HSE predicts that HKSn [P2<sub>1</sub>/m] has a computed band gap of 0.87 eV.

HSE gives rock-salt BrK(001) (slab thickness = 19.7 Å) a share of 589 nm light that the free film absorbs of 0.000 % and a share of 193 nm light that the free film absorbs of 4.121 %.

rMS-RPBEl gives a neutral Hf vacancy (site 3 of 3) in Hf3NbAl2C2 [P3m1] (32-atom cell, from the pure elements) (remark: doubtful: it includes the strain energy of another functional's geometry) a formation energy of 5.98 eV.

vdW-DF2 gives V<sub>P</sub><sup>×</sup> (site 3 of 5) in Ba<sub>2</sub>BrP<sub>7</sub> [P2<sub>1</sub>/m] (supercell size: 40 atoms) a net spin moment of the cell of 1 μB and a largest spin moment on one atom of 0.197 μB.

HSE gives a neutral As interstitial in In2Al2AsSb3 [P1] (32-atom cell, from the pure elements) a formation energy of 1.91 eV.

HSE06+D3(BJ) gives HfS<sub>8</sub>SnTi<sub>2</sub> [P3m1] a computed widest gap near the Fermi level of 0.999 eV and a computed gap between filled and empty levels of 0.999 eV.

GGA-PBEsol predicts that GaPt<sub>4</sub>Zn<sub>3</sub>(100) [I4/mmm] (slab thickness = 4.0 Å) has a computed band gap of 0.00 eV.

HSE06+D3(BJ) gives P<sub>Se</sub> (site 1 of 8) in MoSe<sub>8</sub>Ta<sub>2</sub>W [P3m1] (1/24 substitution) a substitution energy of 1.59 eV.

vdW-DF-cx predicts that Co<sub>2</sub>InPbSn<sub>2</sub> [Cmmm] has a computed band gap of 0.00 eV.

HSE06+D3(BJ) gives GeS<sub>4</sub>Se<sub>4</sub>Sn<sub>3</sub> [P1] (remark: doubtful: it includes the strain energy of another functional's geometry) an energy of mixing from GeSeS and SnSeS in the Pc structure of 0.775 meV/atom.

HISS predicts that Al<sub>2</sub>Cu<sub>2</sub>Zn(100) [Pmmn] (slab thickness = 4.1 Å) has a work function of 4.44 eV.

GGA-PBEsol predicts that ordered In<sub>0.5</sub>Al<sub>0.5</sub>S [I4/mcm] has a volume of 22.1 Å³/atom.